Calculated properties

Compound & Case & Theory & Remark & ¹⁷O quadrupolar coupling constant C_Q [MHz] \\
\hline
low-density non-crystalline InGaZnO4 (mass density 5.53 g/cm³) & O atom (bonded to 1 Ga and 2 Zn; 2.64 Å from the defect) at an O vacancy (charge +2; the missing O was bonded to 1 In, 1 Ga and 2 Zn; nearest metals Ga at 2.4 Å, In at 2.5 Å, Zn at 2.5 Å, Zn at 2.8 Å and Ga at 3.2 Å) & LAK on r²SCAN geometries & such values missed their lab check; a learned potential made the glass & 4.83 \\